DFT results

Calculations on the formation of RhCl(CO)* and CO* from RhCl(CO)2* on the (111) facet of Rh already carrying 7.9 CO* per nm² (1.01 nm² of surface per periodic cell) with rev-vdW-DF2 yield a d(Rh–C) at the transition state for the bond being cleaved of 2.90 Å, an absolute value of the transition-state imaginary frequency, frozen slab of 81 cm-1, a total net Bader charge of the adsorbed species in the TS geometry of -0.05 e and a ZPE correction to the forward barrier of -0.03 eV.
With rev-vdW-DF2, we obtain for Rh(CH2CHCH2)2(CH2CHCH)* → Rh(CH2CHCH2)2* + CH2CHCH* on Si-terminated RhSi(011) (MnP-type, b < a < c) (remark: the saddle has no imaginary mode on a rigid slab; the barrier may be too low, as DFT didn't follow the whole path) a d(Rh–C) at the transition state for the bond being cleaved of 3.07 Å, a total net Bader charge of the adsorbed species in the TS geometry of -1.93 e and a ZPE correction to the forward barrier of 0.01 eV.